DFT results

Calculations on the reaction O-AlMe2* + O3 → O-AlMe(OOOMe)* (oxidant's insertion; following O-H* + AlMe3 → O-AlMe2* + CH4; the grafted Al is bonded to one O and one OH of the surface) on OH-terminated α-cristobalite SiO₂(101), 4.9 single SiOH/nm² (1.63 nm² cell) with ωB97M-V//r2SCAN+rVV10 (remark: not checked against measurements; a barrierless path may exist; a lower path may exist; one determinant describes ozone poorly; the surface has already gained unpaired spins) yield an activation barrier (from the adsorbed state) of -0.09 eV and an overall barrier (largest rise from any state to a later one) of 0.00 eV.